{"formula": "γ-TeO2", "case": "point defect V_Te", "xc": "r2SCAN with HSE06 band edges", "transition level ε(+/0) measured from the VBM [eV]": 0.65}
{"formula": "MnPdAuZn", "sg": "I-4m2, No. 119", "xc": "r2SCAN", "magnitude of e²qQ/h at the Pd site [MHz]": 13.3, "highest ν_NQR(Pd) [MHz]": 4.00, "Vzz at the Au nucleus [×10²¹ V/m²]": 4.41, "asymmetry parameter η of the Au EFG tensor": 0.00, "magnitude of e²qQ/h at the Au site [MHz]": 58.4, "highest ν_NQR(Au) [MHz]": 29.2}
{"formula": "Pd(IO3)2", "sg": "Pbca, No. 61", "case": "point defect F_O, site 8c at 0.24 0.72 0.29, in equilibrium with the phases into which the crystal would decompose", "xc": "r2SCAN+rVV10 with HSE06 band edges", "formation energy E_f of the defect with charge +1 for a Fermi level at the top of the valence band [eV]": -0.25}
{"formula": "CsRbEu2Sb2", "sg": "P4mm, No. 99", "xc": "r2SCAN+U", "ΘCW [K]": -13}
{"formula": "ordered Mg0.5Cd0.5O", "sg": "Cm, No. 8", "case": "point defect Cd_i, in the growth that favours it most", "xc": "r2SCAN with HSE06 band edges", "remark": "further charges may be stable", "formation energy E_f of the defect with charge +2 for a Fermi level at the top of the valence band [eV]": -1.98, "formation energy E_f of the defect with charge +1 for a Fermi level at the top of the valence band [eV]": 0.19, "formation energy E_f of the defect with charge 0 for a Fermi level at the top of the valence band [eV]": 2.55}
{"formula": "VCo5Ga2", "sg": "I4/mmm, No. 139", "xc": "r2SCAN with spin–orbit coupling", "magnetocrystalline anisotropy constant [MJ/m³]": -0.0088, "MCA energy [meV per magnetic atom]": -0.0010}
{"formula": "Ga5P3Se2S", "sg": "Pmm2, No. 25", "xc": "r2SCAN", "root-mean-square displacement of selenium atoms along a at 298 K [Å]": 0.091, "rms displacement of Se along the b axis at 298 K [Å]": 0.092, "Se c-axis RMS displacement at 298 K [Å]": 0.098, "root-mean-square displacement of sulfur atoms along a at 298 K [Å]": 0.142, "rms displacement of S along the b axis at 298 K [Å]": 0.090, "S c-axis RMS displacement at 298 K [Å]": 0.092}
{"formula": "CaBiF6", "sg": "R-3, No. 148", "xc": "r2SCAN", "E_f [eV atom⁻¹]": -2.91}
{"formula": "Y2Ni3IrAs4", "sg": "P-4m2, No. 115", "xc": "r2SCAN", "Vzz at the Ir nucleus [×10²¹ V/m²]": -11.1, "asymmetry parameter η of the Ir EFG tensor": 0.00, "magnitude of e²qQ/h at the Ir site [MHz]": 219, "highest ν_NQR(Ir) [MHz]": 109}
{"formula": "Y2CoRhAl", "sg": "Imm2", "xc": "r2SCAN with spin–orbit coupling", "orbital moment per Y atom for M ∥ [1 0 −0.01] [μ_B]": -0.003, "orbital moment per Co atom for M ∥ [1 0 −0.01] [μ_B]": 0.059, "orbital moment per Rh atom for M ∥ [1 0 −0.01] [μ_B]": 0.005, "Y orbital magnetic moment (spin quantization axis along b) [μ_B]": -0.001}
{"formula": "rutile TiO2", "sg": "P42/mnm", "case": "on the r2SCAN structure", "xc": "evGW0", "theoretical bandgap energy [eV]": 3.57, "experiment": "band gap = 3.0 eV (rutile, direct)"}
{"formula": "CuNb2Se4S2", "sg": "C2/m, No. 12", "xc": "r2SCAN+rVV10", "ΔE_hull [meV/atom]": 71, "cohesive energy per atom [eV atom⁻¹]": 4.61, "density of states at the Fermi level [per eV per atom]": 0.30, "bare Sommerfeld coefficient [mJ/(mol K²)]": 6.39}